First-principles data

[HSE06 hybrid DFT] BaPO3 (space group P321): calculated min. direct gap = 6.65 eV
[HSE06 hybrid DFT] CsGaF3 (space group P-3m1): calculated min. direct gap = 6.42 eV
[HSE06 hybrid DFT] Cs3Au3Sb2 (space group R-3m): calculated min. direct gap = 1.84 eV
[r2SCAN+rVV10] Pt2TiS6 (space group P-3m1): calculated min. direct gap = 0.48 eV